crystal & symmetry & case & experiment & functional & remark & result \\
\hline
tetragonal Co$_{2}$Ag & I4/mmm & (110)-oriented surface, slab thickness = 7.5 Å & - & PBEsol & - & mean nearest-neighbour distance 2.392 angstrom; geometric slab thickness excluding atomic radii 5.992 angstrom; minimum atomic pair distance r$_{min}$ 2.246 angstrom \\
monoclinic CoNiGeSi & P2$_{1}$ & - & - & r²SCAN & doubtful: it includes the strain energy of another functional's geometry & enthalpy of formation -0.22 eV per atom \\
monoclinic CdMgHg$_{2}$STe$_{3}$ & Pm & - & - & r2SCAN+D4 & - & isotropic shear modulus μ (Hill approximation) 13.69 GPa; Hill-averaged Young's modulus 37.19 GPa; highest Gamma-point phonon wavenumber of the calculated cell 337.4 cm-1; ΔH$_{mix}$ relative to CdHg$_{3}$STe$_{3}$ (Pmm2) and CdMg$_{3}$STe$_{3}$ (Pmm2) 13.36 meV/atom; Poisson's ratio (Voigt–Reuss–Hill average) 0.358; longitudinal acoustic velocity (polycrystalline average) 3.165 km s⁻¹ \\
monoclinic Ti$_{2}$GeO$_{6}$ & C2 & - & - & PBE & - & highest Gamma-point phonon wavenumber of the calculated cell 939.8 cm-1; ΔH$_{mix}$ relative to GeO$_{2}$ (P3221) and TiO$_{2}$ (P3221) -1.255 meV/atom \\
trigonal In$_{2}$AlNP$_{2}$ & P3m1 & (11-20)-oriented surface, slab thickness = 5.8 Å & - & PBEsol+D3(BJ) & - & EA 4.35 eV \\
monoclinic MgSnO$_{2}$ & Pm & Al$_{\mathrm{Mg}}$ center (site 2 of 3), sublattice concentration 1/6 & - & r2SCAN+D3(BJ) & - & lattice constant a 6.371 angstrom; cell length b 3.911 angstrom; lattice constant c 8.026 angstrom; mean dopant-site bond length (CN = 4) 1.803 angstrom; volumetric strain based on volume per atom -2.122 % \\
monoclinic WMoS$_{2}$Se$_{2}$ & Pm & - & - & r2SCAN+rVV10 & doubtful: it includes the strain energy of another functional's geometry & enthalpy of formation -0.84 eV per atom \\
orthorhombic CoPd & Pmmm & - & - & PBEsol & - & lattice constant a 2.645 angstrom; cell length b 3.540 angstrom; lattice constant c 8.138 angstrom; ρ$_{calc}$ 10.81 g/cm3; mean nearest-neighbour distance 2.468 angstrom; minimum atomic pair distance r$_{min}$ 2.313 angstrom \\
trigonal CaCd$_{2}$As$_{2}$ & P-3m1 & (11-20)-oriented surface, slab thickness = 6.7 Å & - & PBE & - & ionisation energy 4.39 eV \\
monoclinic Ir$_{4}$PdPtNi$_{2}$Si$_{8}$ & Cm & - & - & SevenNet-l3i5 (machine-learned potential) & - & isotropic shear modulus μ (Hill approximation) 38.05 GPa; Hill-averaged Young's modulus 105.9 GPa; highest Gamma-point phonon wavenumber of the calculated cell 387.8 cm-1; ΔH$_{mix}$ relative to Ir$_{2}$PtNiSi$_{4}$ (Pm) and Ir$_{2}$PdNiSi$_{4}$ (Pm) -0.615 meV/atom \\
α-cristobalite germanium dioxide & - & Ga$_{\mathrm{Ge}}$ center, dopant: Ga, 25% & - & r²SCAN & - & net magnetic moment of the simulation cell (spin only) 1 Bohr magnetons; largest local spin magnetic moment μ$_{spin}$ 0.155 Bohr magnetons \\
wurtzite cadmium sulfide & P6$_{3}$mc & (11-20)-oriented surface, slab thickness = 6.3 Å & bulk CdS (P63mc): band gap 2.4 eV (bulk) & PW91 & - & theoretical band-gap energy 2.04 eV \\
Mo$_{2}$GaC MAX phase & - & - & - & PBEsol & - & D(E) averaged from about 0.4 eV below to about 0.4 eV above E$_{F}$ 0.573 states/eV per atom \\
trigonal Sc$_{2}$GaAlN$_{4}$ & P3m1 & (11-20)-oriented surface, slab thickness = 6.6 Å & - & PBEsol & - & EA 2.33 eV \\
cubic germanium telluride & - & (100)-oriented surface, slab thickness = 6.0 Å & - & LDA & - & mean nearest-neighbour distance 2.682 angstrom; geometric slab thickness excluding atomic radii 3.037 angstrom; minimum atomic pair distance r$_{min}$ 2.682 angstrom \\
orthorhombic RbKS$_{3}$ & Cmc2$_{1}$ & (100)-oriented surface, slab thickness = 14.7 Å & - & r²SCAN & - & mean nearest-neighbour distance 2.525 angstrom; geometric slab thickness excluding atomic radii 14.44 angstrom; minimum atomic pair distance r$_{min}$ 2.057 angstrom \\